compound  space group  system  functional  remark  result
decomposition of surface-bound PtF6 to surface-bound PtF5 and F on Si-terminated PtSi(011) (b < a < c) bearing an Cl precoverage of 5.7 per nm²  -  1.58 nm² cell  harmonic transition-state theory on r2SCAN+rVV10//rev-vdW-DF2  the same calculation in rev-vdW-DF2 missed its lab check on clean surfaces' barriers; the surface itself rearranges; the layer rearranges into a higher form than its reference, and a lower one may exist; an adsorbed state may be short-lived; no saddle, as the path falls straight to the products; may be too fast, as any rise to the separated fragments isn't counted; further bonds break past the saddle  log10 of the rate constant of the forward reaction in s⁻¹ at 200 °C 12.7; log10 of the rate constant of the forward reaction in s⁻¹ at 300 °C 12.7; log10 of the rate constant of the forward reaction in s⁻¹ at 400 °C 12.8
rhombohedral LaAlO3  R-3c  interstitial Au  r2SCAN with HSE06 band edges  a lower state may be missing; a charge may not be stable  zero-phonon line (ZPL) for electron capture at q = +2 3.13 eV; E_rel (e⁻ capture at q = +2) 1.40 eV; average vibrational quantum for electron capture by a centre of charge +2 69 meV; lower bound on the Huang–Rhys factor S for electron capture in charge state +2 20.4; classical CC-diagram barrier to nonradiative electron trapping by a defect of charge +2 0.53 eV; PL band width W(300 K) for electron capture by the +2 state 0.78 eV
GaAs  #216  ordered alloy formed by replacing 1 out of every 8 As atoms with N, neutral Ga8As7N cell of symmetry F-43m, in tension along [111], other stresses relaxed  r2SCAN meta-GGA  the structure may change to another form before the highest stress  lateral strain in the [1-10] direction at 20.3% elongation -1.4 %; lateral strain in the [1-10] direction at 21.6% elongation -1.4 %
atomic I adsorbed on Co/Si-terminated CoSi(100) precovered with 1.9 (EtCp) per nm²  -  1.56 nm² cell  r2SCAN+rVV10//rev-vdW-DF2  the same calculation in rev-vdW-DF2 missed its lab check on clean surfaces; the slab's lower magnetic state isn't used; the clean surface's cell may differ in width  adsorption energy difference from the bare surface (positive if weaker) -0.13 eV
wurtzite GaN  #186  iron incorporated on the gallium sublattice next to silicon incorporated on the gallium sublattice (FeGa–SiGa), charge 0, C1 symmetry, local vibrational mode: the 7th highest of 8, in a phonon gap  r2SCAN meta-GGA  -  mode kinetic energy fraction on the defect Si 0.42; fraction of the mode's kinetic energy on an N atom 1.79 Å from the defect's Si (largest fraction among 3 such atoms) 0.12; fractional contribution to the mode's kinetic energy from the 2nd largest contributor of 3 nitrogen atoms 1.79 Å from the defect's silicon 0.08; mode kinetic energy fraction on N at 1.79 Å from the defect Si atom (3rd highest value among 3 such neighbors) 0.04; fraction of the mode's kinetic energy on one N atom 1.74 Å from the defect Si atom 0.04; tilt of the defect Si atom's oscillation direction away from the c-axis 24 degrees
Rh(C2H4)2Cp adsorbed on Rh(100)  -  -  RPBE//rev-vdW-DF2  the same calculation in rev-vdW-DF2 missed its lab check on binding energies; an adsorbate's ring lies on the surface, and has nearly left its metal; some starts fell apart, so it may be short-lived  ΔG of adsorption at 200 °C and a pressure of 10 Pa, harmonic adsorbate model 0.52 eV; ΔG of adsorption at 300 °C and a pressure of 10 Pa, harmonic adsorbate model 0.81 eV; ΔG of adsorption at 400 °C and a pressure of 10 Pa, harmonic adsorbate model 1.10 eV
Sb2Te3  -  Te primary knock-on atom (PKA), tetradymite structure, bonded to 3 Sb, 140-atom cell at 0 K, at r2SCAN+rVV10's lattice, kicked along [0.93 -1 0.07 0.06], 19° from pointing at a bonded neighbour, on a line that passes 1.0 Å from the Sb atom 2.8 Å ahead, one trajectory after a recoil of 18.8 eV  RPBE on r2SCAN geometries  not checked against measurements  max. PE over trajectory frames (perfect lattice taken as zero) 10.89 eV
SiH3SiHSiH3 adsorbed on Si-terminated Mo3Si(110) precovered with 14.8 F per nm²  -  1.35 nm² cell  rev-vdW-DF2  the surface itself rearranges; the layer rearranges into a lower form than its reference; may include a further rebuilding of the surface  adsorbate net charge from Bader charge analysis 0.19 e; Δφ on adsorption -0.69 eV; largest harmonic frequency of the adsorbed species 2247 1/cm